DFT results

[PBEsol ΔSCF on r2SCAN+rVV10 geometries] hydroxylated (-111) face of monoclinic-phase HfO2 bearing 2.3 terminal and 2.3 bridging OH groups per square nanometer, Hf atom (in C12H15HfO; bonded to O and 10 C, and to O of the surface) of the adsorbed product of the step O-Hf(MeCp)2(OMe)* + H2O → O-Hf(MeCp)2(OH)* + MeOH (earlier: Hf(MeCp)2Me(OMe) binds at O-H and loses Me as CH4), θ = 0.76 nm⁻² (remark: its lab check passed, but had no case like this; the product may have lower forms; less sure for a transition metal in a compound): core-level Hf 4f7/2 binding-energy shift (relative to the substrate's own line) = 0.03 eV